the reaction SiH4* → SiH3* + H* on Mo(110) precovered with 6.2 Br per nm², 1.12 nm² cell / r2SCAN+rVV10//rev-vdW-DF2 (remark: the same calculation in rev-vdW-DF2 missed its lab check on clean surfaces' barriers; an adsorbed state may be short-lived) / reverse reaction barrier with respect to separately adsorbed products: 0.91 eV
the reaction CCHCHCCHC* → CCHCHC* + CHC* on Rh(111) precovered with 4.0 N per nm², 1.01 nm² cell / rev-vdW-DF2 (remark: this method missed its lab check on clean surfaces' barriers) / reverse reaction barrier with respect to separately adsorbed products: 1.11 eV / change in apparent activation energy relative to the clean surface, both measured from the gas phase: 1.00 eV